a Si dangling bond (backed by two O and one Si) near the interface of SiO2 on Si(110), 1.4 Å into the amorphous SiO2 from interface 1, total charge 0, reaction: Si-H + HF → Si-F + H2
functional: r2SCAN + transition-state theory with a kT/h prefactor
remark: one path at one site in one model; not checked against measurements
log10(k_forward [s⁻¹]), ZPE included, at 125 °C: -3.7
log10(k_forward [s⁻¹]), ZPE included, at 400 °C: 3.3

a Si dangling bond (backed by two N and one O) near the interface of Si4O5N2 on Si(001), 1.9 Å into the amorphous Si4O5N2 from interface 1, total charge 0, reaction: Si• + HF → Si-F + H
functional: RPBE + transition-state theory with a kT/h prefactor
remark: one path at one site in one model; the bonds that change differ from those named; the released atom ends up bonded, not free; may include a change elsewhere in the stack; not checked against measurements
log10(k_forward [s⁻¹]), ZPE included, at 125 °C: 1.5
log10(k_forward [s⁻¹]), ZPE included, at 400 °C: 6.4

regular Zn-O bonding site near the all-amorphous interface of Al2O3 on InGaZn4O7, 0.2 Å into the amorphous Al2O3 from interface 1, total charge 0, reaction: Zn-O + H2 → Zn-H + H-O
functional: r2SCAN+rVV10 + transition-state theory with a kT/h prefactor
remark: one path at one site in one model; not checked against measurements
log10(k_forward [s⁻¹]), ZPE included, at 125 °C: -8.4
log10(k_forward [s⁻¹]), ZPE included, at 400 °C: 0.5
decadic logarithm of the ZPVE-corrected rate constant of the reverse reaction in s⁻¹ at 125 °C: 8.4
decadic logarithm of the ZPVE-corrected rate constant of the reverse reaction in s⁻¹ at 400 °C: 10.5

O vacancy near the interface of SiO2 on Si0.75Ge0.25(001) at the in-plane lattice constant of Si, 0.1 Å into the amorphous SiO2 from interface 1, total charge 0, reaction: Si-Si + H2O → Si-OH + H-Si
functional: r2SCAN + transition-state theory with a kT/h prefactor
remark: one path at one site in one model; not checked against measurements
log10(k_forward [s⁻¹]), ZPE included, at 125 °C: -5.0
log10(k_forward [s⁻¹]), ZPE included, at 400 °C: 2.5
decadic logarithm of the ZPVE-corrected rate constant of the reverse reaction in s⁻¹ at 125 °C: -20.6
decadic logarithm of the ZPVE-corrected rate constant of the reverse reaction in s⁻¹ at 400 °C: -6.7

regular O atom near the a-SiO2/a-InGaZnO4 interface, 0.8 Å into the amorphous InGaZnO4 from interface 1, total charge +1, reaction: O-H → H on another O, sought towards the channel's middle
functional: r2SCAN + transition-state theory with a kT/h prefactor
remark: one path at one site in one model; may include a change elsewhere in the stack; not checked against measurements
log10(k_forward [s⁻¹]), ZPE included, at 125 °C: -1.7
log10(k_forward [s⁻¹]), ZPE included, at 400 °C: 4.5
decadic logarithm of the ZPVE-corrected rate constant of the reverse reaction in s⁻¹ at 125 °C: 4.9
decadic logarithm of the ZPVE-corrected rate constant of the reverse reaction in s⁻¹ at 400 °C: 8.4

a regular O atom near the interface of amorphous HfO2 on amorphous InGa3Zn2O8, 1.7 Å into the amorphous InGa3Zn2O8 from interface 2, total charge +1, reaction: O-H → H on another O, sought towards the channel's middle
functional: HSE06 + transition-state theory with a kT/h prefactor
remark: one path at one site in one model; not checked against measurements
log10(k_forward [s⁻¹]), ZPE included, at 125 °C: 8.1
log10(k_forward [s⁻¹]), ZPE included, at 400 °C: 10.3
decadic logarithm of the ZPVE-corrected rate constant of the reverse reaction in s⁻¹ at 125 °C: 0.1
decadic logarithm of the ZPVE-corrected rate constant of the reverse reaction in s⁻¹ at 400 °C: 5.6

Si DB with Si_2O backbonding near the interface of HfO2/SiO2/Si(001), 0.6 Å into the Si from interface 1, the upper (001) face of Si against SiO2, total charge +1, reaction: Si-H + H in a bond of the channel → bare Si + H2
functional: HSE06 + transition-state theory with a kT/h prefactor
remark: one path at one site in one model; the reactants have a lower arrangement; this method missed its lab check
log10(k_forward [s⁻¹]), ZPE included, at 125 °C: 2.7
log10(k_forward [s⁻¹]), ZPE included, at 400 °C: 7.1

an O vacancy near the interface of amorphous HfO2 on amorphous InGaZn4O7, 0.6 Å into the amorphous InGaZn4O7 from interface 1, total charge +2, reaction: H in the O vacancy + H on a nearby anion → the vacancy + H2
functional: r2SCAN + transition-state theory with a kT/h prefactor
remark: one path at one site in one model; may include a change elsewhere in the stack; not checked against measurements
log10(k_forward [s⁻¹]), ZPE included, at 125 °C: 4.3
log10(k_forward [s⁻¹]), ZPE included, at 400 °C: 8.0

O vacancy in the interfacial region of orthorhombic Hf0.5Zr0.5O2(100) on amorphous SiO2, 1.8 Å into the orthorhombic Hf0.5Zr0.5O2 from interface 1, total charge 0, reaction: the O vacancy + H2 → 2 H on its cations
functional: r2SCAN + transition-state theory with a kT/h prefactor
remark: one path at one site in one model; not checked against measurements
log10(k_forward [s⁻¹]), ZPE included, at 125 °C: 8.0
log10(k_forward [s⁻¹]), ZPE included, at 400 °C: 10.2
decadic logarithm of the ZPVE-corrected rate constant of the reverse reaction in s⁻¹ at 125 °C: -6.3
decadic logarithm of the ZPVE-corrected rate constant of the reverse reaction in s⁻¹ at 400 °C: 1.8

regular Zr-O bonding site near the all-amorphous interface of ZrO2 on SiO2, 2.1 Å into the amorphous ZrO2 from interface 1, total charge 0, reaction: Zr-O + H2O → Zr-OH + H-O
functional: r2SCAN + transition-state theory with a kT/h prefactor
remark: one path at one site in one model; the bonds that change differ from those named; an end point may not be fully relaxed; may include a change elsewhere in the stack; more than one step, with one saddle converged; not checked against measurements
log10(k_forward [s⁻¹]), ZPE included, at 125 °C: -9.1
log10(k_forward [s⁻¹]), ZPE included, at 400 °C: 0.1

a Ga dangling bond (backed by three N) near the interface of SiO2 on the polar faces of GaN, 0.7 Å into the GaN from interface 1, the Ga face, (0001), of GaN against SiO2, total charge 0, reaction: Ga• + H2 → Ga-H + H
functional: HSE06 + transition-state theory with a kT/h prefactor
remark: one path at one site in one model; the released atom ends up bonded, not free; an end point may not be fully relaxed; not checked against measurements
log10(k_forward [s⁻¹]), ZPE included, at 125 °C: 2.4
log10(k_forward [s⁻¹]), ZPE included, at 400 °C: 6.9

O vacancy in the interfacial region of orthorhombic Hf0.5Zr0.5O2(100) on amorphous Al2O3, 0.0 Å into the amorphous Al2O3 from interface 1, total charge 0, reaction: among the atoms of the O vacancy + H2, a step that breaks Al-H and Al-H and forms Zr-H and Hf-H
functional: HSE06 + transition-state theory with a kT/h prefactor
remark: one path at one site in one model; a more direct path may be much lower; a higher saddle may be missing; more than one step, with one saddle converged; not checked against measurements
log10(k_forward [s⁻¹]), ZPE included, at 125 °C: 0.0
log10(k_forward [s⁻¹]), ZPE included, at 400 °C: 5.5

O vacancy near the interface of SiO2 on the polar faces of 4H-SiC, 3.5 Å into the amorphous SiO2 from interface 1, the Si face, (0001), of 4H-SiC against SiO2, total charge 0, reaction: Si-Si + H2 → Si-H + H-Si
functional: HSE06 + transition-state theory with a kT/h prefactor
remark: one path at one site in one model; not checked against measurements
log10(k_forward [s⁻¹]), ZPE included, at 125 °C: -11.7
log10(k_forward [s⁻¹]), ZPE included, at 400 °C: -1.4
decadic logarithm of the ZPVE-corrected rate constant of the reverse reaction in s⁻¹ at 125 °C: -24.3
decadic logarithm of the ZPVE-corrected rate constant of the reverse reaction in s⁻¹ at 400 °C: -8.9

regular O atom near the a-Al2O3/a-InGaZnO4 interface, 5.1 Å into the amorphous Al2O3 from interface 1, total charge +1, reaction: O-H → H on another O, sought towards the channel's middle
functional: HSE06 + transition-state theory with a kT/h prefactor
remark: one path at one site in one model; not checked against measurements
log10(k_forward [s⁻¹]), ZPE included, at 125 °C: 7.3
log10(k_forward [s⁻¹]), ZPE included, at 400 °C: 9.8
decadic logarithm of the ZPVE-corrected rate constant of the reverse reaction in s⁻¹ at 125 °C: 4.0
decadic logarithm of the ZPVE-corrected rate constant of the reverse reaction in s⁻¹ at 400 °C: 7.8

near-interface N dangling bond back-bonded to two Si for Si3N4 on Si(001), 0.1 Å into the Si from interface 2, total charge 0, reaction: N-H → bare N + H in a nearby bond
functional: RPBE + transition-state theory with a kT/h prefactor
remark: one path at one site in one model; not checked against measurements
log10(k_forward [s⁻¹]), ZPE included, at 125 °C: -15.9
log10(k_forward [s⁻¹]), ZPE included, at 400 °C: -3.9
decadic logarithm of the ZPVE-corrected rate constant of the reverse reaction in s⁻¹ at 125 °C: 3.8
decadic logarithm of the ZPVE-corrected rate constant of the reverse reaction in s⁻¹ at 400 °C: 7.7

regular Al-O bonding site near the all-amorphous interface of HfO2 on Al2O3, 0.3 Å into the amorphous Al2O3 from interface 2, total charge 0, reaction: Al-O + H2O → Al-OH + H-O
functional: r2SCAN+rVV10 + transition-state theory with a kT/h prefactor
remark: one path at one site in one model; not checked against measurements
log10(k_forward [s⁻¹]), ZPE included, at 125 °C: 3.3
log10(k_forward [s⁻¹]), ZPE included, at 400 °C: 7.5

missing N atom near the interface of an Al2O3 film on GaN(0001), 1.5 Å into the GaN from interface 1, the Ga face, (0001), of GaN against Al2O3, total charge +1, reaction: the N vacancy + H2 → 2 H on its cations
functional: HSE06 + transition-state theory with a kT/h prefactor
remark: one path at one site in one model; not checked against measurements
log10(k_forward [s⁻¹]), ZPE included, at 125 °C: 3.1
log10(k_forward [s⁻¹]), ZPE included, at 400 °C: 7.4
decadic logarithm of the ZPVE-corrected rate constant of the reverse reaction in s⁻¹ at 125 °C: -9.5
decadic logarithm of the ZPVE-corrected rate constant of the reverse reaction in s⁻¹ at 400 °C: -0.1

an O dangling bond (backed by three Hf) near the interface of amorphous HfO2 on monolayer MoS2, 1.8 Å into the amorphous HfO2 from interface 1, total charge 0, reaction: O-H + H′2 → O-H′ + HH′
functional: r2SCAN+rVV10 + transition-state theory with a kT/h prefactor
remark: one path at one site in one model; not checked against measurements
log10(k_forward [s⁻¹]), ZPE included, at 125 °C: 0.6
log10(k_forward [s⁻¹]), ZPE included, at 400 °C: 5.9
decadic logarithm of the ZPVE-corrected rate constant of the reverse reaction in s⁻¹ at 125 °C: 1.6
decadic logarithm of the ZPVE-corrected rate constant of the reverse reaction in s⁻¹ at 400 °C: 6.4

a Si dangling bond (backed by three C) near the interface of Al2O3 on 4H-SiC(0001), 0.8 Å into the 4H-SiC from interface 1, the Si face, (0001), of 4H-SiC against Al2O3, total charge 0, reaction: Si• + H2O → Si-OH + H
functional: r2SCAN + transition-state theory with a kT/h prefactor
remark: one path at one site in one model; an end point may not be fully relaxed; more than one step, with one saddle converged; not checked against measurements
log10(k_forward [s⁻¹]), ZPE included, at 125 °C: 9.8
log10(k_forward [s⁻¹]), ZPE included, at 400 °C: 11.3

regular Al-O bonding site near the all-amorphous interface of Al2O3 on In3GaZn2O8, 0.0 Å into the amorphous Al2O3 from interface 1, total charge 0, reaction: among the atoms of Al-O + HF, a step that breaks Zn-O, Zn-O, O-H, O-Al and Al-O and forms Ga-O, Zn-O, Zn-O, Zn-O, O-H and Al-O
functional: RPBE + transition-state theory with a kT/h prefactor
remark: one path at one site in one model; a more direct path may be much lower; may include a change elsewhere in the stack; not checked against measurements
log10(k_forward [s⁻¹]), ZPE included, at 125 °C: 6.7
log10(k_forward [s⁻¹]), ZPE included, at 400 °C: 9.4
decadic logarithm of the ZPVE-corrected rate constant of the reverse reaction in s⁻¹ at 125 °C: 4.9
decadic logarithm of the ZPVE-corrected rate constant of the reverse reaction in s⁻¹ at 400 °C: 8.4

regular Hf-O bonding site near the all-amorphous interface of HfO2 on In2O3, 2.0 Å into the amorphous HfO2 from interface 1, total charge 0, reaction: Hf-O + H2 → Hf-H + H-O
functional: r2SCAN + transition-state theory with a kT/h prefactor
remark: one path at one site in one model; may include a change elsewhere in the stack; not checked against measurements
log10(k_forward [s⁻¹]), ZPE included, at 125 °C: 3.2
log10(k_forward [s⁻¹]), ZPE included, at 400 °C: 7.4
decadic logarithm of the ZPVE-corrected rate constant of the reverse reaction in s⁻¹ at 125 °C: 7.9
decadic logarithm of the ZPVE-corrected rate constant of the reverse reaction in s⁻¹ at 400 °C: 10.2

N(Ga)2(Al) dangling-bond defect near the interfaces of Si3N4 with the polar faces of Al0.25Ga0.75N, 0.9 Å into the Al0.25Ga0.75N from interface 2, the N face, (000-1), of Al0.25Ga0.75N against Si3N4, total charge 0, reaction: N• + H2 → N-H + H
functional: r2SCAN + transition-state theory with a kT/h prefactor
remark: one path at one site in one model; the released atom ends up bonded, not free; not checked against measurements
log10(k_forward [s⁻¹]), ZPE included, at 125 °C: 10.7
log10(k_forward [s⁻¹]), ZPE included, at 400 °C: 11.9
decadic logarithm of the ZPVE-corrected rate constant of the reverse reaction in s⁻¹ at 125 °C: 4.9
decadic logarithm of the ZPVE-corrected rate constant of the reverse reaction in s⁻¹ at 400 °C: 8.4

regular O atom near the a-HfO2/a-InGaZnO4 interface, 0.0 Å into the amorphous HfO2 from interface 1, total charge +1, reaction: O-H → H on another O, sought towards the channel's middle
functional: HISS + transition-state theory with a kT/h prefactor
remark: one path at one site in one model; may include a change elsewhere in the stack; not checked against measurements
log10(k_forward [s⁻¹]), ZPE included, at 125 °C: 8.8
log10(k_forward [s⁻¹]), ZPE included, at 400 °C: 10.7
decadic logarithm of the ZPVE-corrected rate constant of the reverse reaction in s⁻¹ at 125 °C: 10.1
decadic logarithm of the ZPVE-corrected rate constant of the reverse reaction in s⁻¹ at 400 °C: 11.5

O vacancy near the a-Al2O3/monolayer-WSe2 interface, 1.7 Å into the amorphous Al2O3 from interface 1, total charge +1, reaction: H in the O vacancy → the vacancy + H on a nearby anion
functional: HSE06+D3(BJ) + transition-state theory with a kT/h prefactor
remark: one path at one site in one model; may include a change elsewhere in the stack; not checked against measurements
log10(k_forward [s⁻¹]), ZPE included, at 125 °C: -4.7
log10(k_forward [s⁻¹]), ZPE included, at 400 °C: 2.7
decadic logarithm of the ZPVE-corrected rate constant of the reverse reaction in s⁻¹ at 125 °C: -0.2
decadic logarithm of the ZPVE-corrected rate constant of the reverse reaction in s⁻¹ at 400 °C: 5.4

Ga3≡As• dangling bond near the HfO2/GaAs(110) interface, 1.2 Å into the GaAs from interface 2, the lower (110) face of GaAs against HfO2, total charge 0, reaction: As• + H2 → As-H + H
functional: HSE06 + transition-state theory with a kT/h prefactor
remark: one path at one site in one model; the dangling bond's spin starts on another atom; the released atom ends up bonded, not free; not checked against measurements
log10(k_forward [s⁻¹]), ZPE included, at 125 °C: 4.5
log10(k_forward [s⁻¹]), ZPE included, at 400 °C: 8.1
decadic logarithm of the ZPVE-corrected rate constant of the reverse reaction in s⁻¹ at 125 °C: 3.3
decadic logarithm of the ZPVE-corrected rate constant of the reverse reaction in s⁻¹ at 400 °C: 7.5

near-interface N dangling bond back-bonded to two Si for Si2N2O on Si(001), 4.6 Å into the amorphous Si2N2O from interface 1, total charge 0, reaction: N-H + H′2 → N-H′ + HH′
functional: HSE06 + transition-state theory with a kT/h prefactor
remark: one path at one site in one model; not checked against measurements
log10(k_forward [s⁻¹]), ZPE included, at 125 °C: -7.2
log10(k_forward [s⁻¹]), ZPE included, at 400 °C: 1.3
decadic logarithm of the ZPVE-corrected rate constant of the reverse reaction in s⁻¹ at 125 °C: -7.2
decadic logarithm of the ZPVE-corrected rate constant of the reverse reaction in s⁻¹ at 400 °C: 1.3

Si₂Ge-back-bonded Ge dangling bond near the interface of SiO2 with strain-free Si0.5Ge0.5(001), 0.9 Å into the Si0.5Ge0.5 from interface 1, total charge 0, reaction: Ge• + H2 → Ge-H + H
functional: HSE06 + transition-state theory with a kT/h prefactor
remark: one path at one site in one model; the released atom ends up bonded, not free; this method missed its lab check
log10(k_forward [s⁻¹]), ZPE included, at 125 °C: -3.1
log10(k_forward [s⁻¹]), ZPE included, at 400 °C: 3.7
decadic logarithm of the ZPVE-corrected rate constant of the reverse reaction in s⁻¹ at 125 °C: -0.2
decadic logarithm of the ZPVE-corrected rate constant of the reverse reaction in s⁻¹ at 400 °C: 5.4

regular As-As bond near the Al2O3/As-terminated In0.5Ga0.5As(001) interface, 1.2 Å into the In0.5Ga0.5As from interface 2, the lower As-terminated (001) face of In0.5Ga0.5As against Al2O3, total charge 0, reaction: As-As + H2 → As-H + H-As
functional: r2SCAN + transition-state theory with a kT/h prefactor
remark: one path at one site in one model; a higher saddle may be missing; more than one step, with one saddle converged; not checked against measurements
log10(k_forward [s⁻¹]), ZPE included, at 125 °C: 2.1
log10(k_forward [s⁻¹]), ZPE included, at 400 °C: 6.8
decadic logarithm of the ZPVE-corrected rate constant of the reverse reaction in s⁻¹ at 125 °C: 1.5
decadic logarithm of the ZPVE-corrected rate constant of the reverse reaction in s⁻¹ at 400 °C: 6.4

missing O atom near the interface of an Al2SiO5 film on GaN(0001), 5.0 Å into the amorphous Al2SiO5 from interface 1, the Ga face, (0001), of GaN against Al2SiO5, total charge +1, reaction: H in the O vacancy → the vacancy + H on a nearby anion
functional: HSE06 + transition-state theory with a kT/h prefactor
remark: one path at one site in one model; not checked against measurements
log10(k_forward [s⁻¹]), ZPE included, at 125 °C: -18.0
log10(k_forward [s⁻¹]), ZPE included, at 400 °C: -5.2

near-interface indium dangling bond (backed by two arsenic atoms and one oxygen atom) in a stack of HfO2 on indium-terminated InAs(001), 0.3 Å into the InAs from interface 1, the upper cation-terminated (001) face of InAs against HfO2, total charge 0, reaction: In• + H2 → In-H + H
functional: HSE06 + transition-state theory with a kT/h prefactor
remark: one path at one site in one model; the released atom ends up bonded, not free; not checked against measurements
log10(k_forward [s⁻¹]), ZPE included, at 125 °C: -3.6
log10(k_forward [s⁻¹]), ZPE included, at 400 °C: 3.4
decadic logarithm of the ZPVE-corrected rate constant of the reverse reaction in s⁻¹ at 125 °C: 10.6
decadic logarithm of the ZPVE-corrected rate constant of the reverse reaction in s⁻¹ at 400 °C: 11.8

C dangling bond (backed by three C) near the interface of SiO2 on diamond(111), 0.7 Å into the diamond from interface 1, total charge 0, reaction: C• + H2 → C-H + H
functional: RPBE + transition-state theory with a kT/h prefactor
remark: one path at one site in one model; not checked against measurements
log10(k_forward [s⁻¹]), ZPE included, at 125 °C: 5.2
log10(k_forward [s⁻¹]), ZPE included, at 400 °C: 8.6
decadic logarithm of the ZPVE-corrected rate constant of the reverse reaction in s⁻¹ at 125 °C: 8.2
decadic logarithm of the ZPVE-corrected rate constant of the reverse reaction in s⁻¹ at 400 °C: 10.3